DFT results

Within PBEsol, the band of the Si-N stretch of NH2 bonded to Si (mixed with the motion of the slab's own bonds; one mode per cell) at the reacting site after the step NH3(g) → NH2* + H* (at the two atoms of one dimer (bare Si and bare Si)) on (2×1) reconstruction of clean Si(001) (2.4 nm² cell) (remark: not checked against measurements; the product may have lower forms) is found to have an I_IR per cell (E ⊥ surface) of 13 km/mol.
Within rev-vdW-DF2, the band of the torsion of OH bonded to Hf (one mode per cell) at the reacting site before the step Hf-O-H* + SiCl4 → Hf-O-SiCl3* + HCl (earlier: HfCl4 binds at O-H and loses Cl as HCl, then H2O replaces the grafted group's Cl with OH, releasing HCl (three times)) on α-cristobalite SiO2(101) with 4.9 single silanols per nm² (1.6 nm² cell) (remark: not checked against measurements; less sure, as it couples to atoms that were held) is found to have an I_IR per cell (E ⊥ surface) of 18 km/mol.
The band of the bend of CH bonded to two C and Hf (mixed with the C-C stretch of CH bonded to two C; the 3rd highest in wavenumber of 8 such; one mode per cell) at the reacting site after the step O-H* + Hf(MeCp)2Me(OMe) → O-Hf(MeCp)2(OMe)* + CH4 on hydroxylated α-Al2O3(0001), with 15.3 bridging OH per nm² (1.4 nm² cell) was studied in PBEsol (remark: not checked against measurements; the product may have lower forms), where its I_IR per cell (E ⊥ surface) equals 0.8 km/mol.
The band of the symmetric N-H stretch of weakly hydrogen-bonded NH2 bonded to Si (4 modes per cell) at the reacting site before the step N-MoF5* + N2H4 → N-MoF4(NHNH2)* + HF (earlier: MoF6 binds at N-H and loses F as HF; one surface proton had also moved) on (0001) face of beta-Si3N4 carrying 6.0 NH2 sites and 6.0 NH sites per nm² (1.5 nm² cell) was studied in PBEsol (remark: not checked against measurements), where its I_IR per cell (E ⊥ surface) equals 19 km/mol.
The band of the antisymmetric C-H stretch of CH3 bonded to N (the higher in wavenumber of 2 such; one mode per cell) at the reacting site after the step SiMe3(NMe2) → SiMe3* + NMe2* on adsorbate-free monoclinic HfO2(-111) (1.3 nm² cell) was studied in rev-vdW-DF2 (remark: not checked against measurements; the product may have lower forms), where its I_IR per cell (E ⊥ surface) equals 3.6 km/mol.
The band of the Ge-H stretch of GeH bonded to two Ge (one mode per cell) at the reacting site after the step H* + H* → H2(g) (with both atoms from the first of two neighbouring top atoms that aren't dimerised (GeH-H and GeH-H); each site atom also has an outer H) on Ge(001)-(2×1):H surface (2.6 nm² cell) was studied in rev-vdW-DF2 (remark: not checked against measurements; the product may have lower forms), where its I_IR per cell (E ⊥ surface) equals 23 km/mol.
Within PBEsol, the band of the antisymmetric C-H stretch of CH3 bonded to N (the lower in wavenumber of 2 such; 9 modes per cell) at the reacting site after the step Si-H* + Hf(NMe2)4 → Si-Hf(NMe2)3* + HNMe2 on Si0.5Ge0.5(100)-(2×1), with one H on each dimer atom (1.2 nm² cell) (remark: not checked against measurements; one random arrangement of the alloy; the product may have lower forms; rough, from few k-points) is found to have an absolute IR intensity A per cell (E ∥ surface, both directions summed) of 340 km/mol.